Simulation summary

| crystal | system | theory | remark | result |
|---|---|---|---|---|
| a-Al₂O₃ (7.2 OH/nm²) | MoCl5 adsorbed on a full inhibitor layer of phenol (bound by phenol + OH* → C6H5O* + H2O; 3.6 per nm²), slab cell with a surface area of 1.11 nm² | r²SCAN+rVV10 | not checked against measurements; one patch of a glass that a learned potential made; the slab has a lower form | molecular adsorption energy, E(surface + molecule) − E(surface) − E(molecule) -0.69 eV |
| fluorine substituting for oxygen in amorphous indium gallium zinc oxide (In:Ga:Zn = 1:3:6) | at an O position whose bonds to Zn were 1.97, 1.97, 1.98 and 2.07 Å long before the defect was created | HISS | a learned potential made the glass; not checked against measurements; one site in one model | reaction energy ΔE for V_O (charge 0) + ½F₂ → filled site (charge +1) with EF at the conduction band minimum (negative if favourable) -4.51 eV; reaction energy ΔE for V_O (charge +2) + ½F₂ → filled site (charge +1) with EF at the conduction band minimum (negative if favourable) -5.57 eV |